Calculated properties

crystal & space group & system & theory & remark & result \\
\hline
4H-SiC & P63mc & Mo on Si's site, 4H polytype, charge +1, spin 1/2, on the quasi-cubic site of Si, about Cs symmetry, nucleus: Si with 4 C at 1.88 to 1.90 Å, 3.18 Å from the atom with the most spin, mean of 6 alike & r²SCAN on HSE06 geometries & the isotropic part lacks core polarization & isotropic ²⁹Si hyperfine coupling a -41.6 MHz; axial ²⁹Si hyperfine coupling b (A∥ = a + 2b) -2.78 MHz \\
pre-reaction complex of the gas-phase oxidative addition CuCl + HBr → CuHBrCl & - & in the singlet electronic state & PBE0-D3(BJ)//ωB97X-D3(BJ) & not checked against measurements & enthalpy at 298 K relative to the separated reactants -87.0 kJ/mol \\
c-BN & - & nearest-neighbor S_N–V_B pair, energetically preferred configuration in each charge state & HSE06 & not checked against measurements & transition level above valence band (-1/-2) 3.41 eV; pressure coefficient of the transition level's height above the valence band (-1/-2) 17 meV/GPa; pressure coefficient of the transition level's depth below the conduction band (-1/-2) -14 meV/GPa \\
a-InZnO (In:Zn = 1:5) & - & Zn atom (bonded to 4 O; 2.74 Å from the defect) at interstitial H (charge -1; as a hydroxyl; nearest metals Zn at 2.4 Å, Zn at 2.4 Å, In at 2.6 Å, Zn at 2.7 Å and In at 2.9 Å) & HSE06 on r²SCAN geometries & such values missed their lab check; a learned potential made the glass; it may ionize in a larger cell; metals trap two of the electrons, and in HSE06 such forms are almost never as stable as charge +1 & quadrupole coupling C_Q of ⁶⁷Zn 18.6 MHz \\